crystal  space group  case  method  result
B12PbSn  P4/mmm  -  DFT (PBE)  E<sub>f</sub> 0.15 eV per atom
In2GaAs2Sb  P3m1  +3.6% shear strain between [1-100] and [0001]  DFT (PBEsol)  average nearest-neighbour interatomic distance 2.583 angstrom; shortest center-to-vertex distance in the As coordination polyhedron 2.469 angstrom; maximum distance from As to its first-shell neighbors 2.644 angstrom